PBE0-D3(BJ) run on gaseous BiMe2(OtBu) finished: shortest Bi-C distance (centre to ligand) = 2.232 Å, longest Bi-C distance (centre to ligand) = 2.243 Å, Bi-O distance (centre to ligand) = 2.089 Å, intrinsic atomic orbital charge on the central Bi = 0.96 e, Bader charge on the central Bi = 1.22 e
PBE0-D3(BJ) run on gaseous BiMe2(CF3) finished: shortest Bi-C distance (centre to ligand) = 2.243 Å, longest Bi-C distance (centre to ligand) = 2.311 Å, intrinsic atomic orbital charge on the central Bi = 0.72 e, Bader charge on the central Bi = 1.00 e
PBE0-D3(BJ) run on gaseous BiMe2(nPr) finished: shortest Bi-C distance (centre to ligand) = 2.251 Å, longest Bi-C distance (centre to ligand) = 2.260 Å, intrinsic atomic orbital charge on the central Bi = 0.70 e, Bader charge on the central Bi = 0.93 e